Simulation summary

With r2SCAN+U, we obtain for LiMn2P3O10 (space group P21/m) a thermal-conductivity-weighted median phonon mean free path Λ_50 at room temperature (Boltzmann transport, r2SCAN with Hubbard U) of 23.5 nm and a Γ_4ph/Γ_total of heat-carrying phonons at room temperature (r2SCAN+U, BTE) of 15.7 %.